compound & case & theory & remark & isotropic hyperfine coupling constant A$_{iso}$ of the 1H nucleus with the most spin density, charge state 0 [MHz] \\
\hline
interface-adjacent H interstitial in the SiO$_2$/GaN(1-100) heterostructure & on the a-SiO$_2$ side, 4.6 Å from interface 1, bonds: 1 O at charge +1, 1 Si at charge -1 & HSE06 hybrid DFT & one site in one model; this method missed its lab check & 1457.0 \\
interface-adjacent H interstitial in the Al$_2$SiO$_5$/GaN(0001) heterostructure & Al$_2$SiO$_5$/GaN(000-1) (N face) interface 2, 5.1 Å into the GaN, 1 N bonded at q = +1, 3 Ga bonded at q = -1 & HSE06 hybrid DFT & one site in one model; this method missed its lab check & 1191.5 \\